Computed values

crystal	space group	system	experiment	functional	result
La2Os2Br	P-6m2	(0001) surface	-	r²SCAN	WF 3.30 eV
4H-SiC, doped with 10^20.1 cm⁻³ Al, grown at 1600 °C with anion share 1	-	-	-	VASP (PBEsol with hybrid band edges)	log10 of the free hole concentration p in cm⁻³ 17.44; log10 of the compensating charge density in cm⁻³ 18.18; dopant supersaturation 0.385 eV
pentavanadium trisilicide (V₅Si₃)	I4/mcm	-	formation enthalpy -401.7 kJ/mol	r²SCAN	ΔHf -0.62 eV atom⁻¹
Ag2SeO4	Fd-3m	interstitial H	-	the study of a defect (r2SCAN, against HSE06's band edges)	formation energy of the defect with the Fermi level at mid-gap, under growth conditions that favour it 0.54 eV
doped diamond (C) sample (dopant B, dopant density 10^20.1/cm³, growth temp. 1700 °C)	-	-	-	VASP (PBEsol with hybrid band edges)	log10 of the free hole concentration p in cm⁻³ 18.43; log₁₀ solid solubility (cm⁻³) 19.76; dopant supersaturation 0.239 eV
Sn₄Ca₃S₇	Imm2	-	-	r2SCAN+rVV10	ΔHf -1.33 eV atom⁻¹
Au₃La₂SrSi₃	P-6m2	-	-	GGA-PBE	ΔHf -0.80 eV atom⁻¹
Al₅Pt₄Ir₉Zr₂(1 1 5)	P4/mmm	-	-	r²SCAN	surface energy σ 2.08 J m⁻²
CuTiGe₂	I4/mmm	-	-	r²SCAN	average volume per atom 15.0 A^3/atom
lanarkite (dilead oxide sulfate)	-	-	-	r²SCAN	self-trapping energy of the hole polaron 0.57 eV; hole polaron level depth (ε_pol − E_VBM) 1.69 eV
ZrMgTeO₆	P321	-	-	r²SCAN	average volume per atom 11.6 A^3/atom
lithium ditungstate (Li₂W₂O₇)	I4/mmm	(0 1 0) facet	-	r2SCAN+rVV10	semilocal IP 9.16 eV; EA (semi-local DFT) 7.67 eV